Q: What does r2SCAN give for Y2Ni4IrGe3 (P-4m2)?
A: The states at the Fermi level per eV per atom of its element (Y 4d) is 0.58, the states at the Fermi level per eV per atom of its element (Ni 3d) is 0.88, the states at the Fermi level per eV per atom of its element (Ir 5d) is 1.41, the states at the Fermi level per eV per atom of its element (Ge 4s) is 0.057 and the states at the Fermi level per eV per atom of its element (Ge 4p) is 0.41.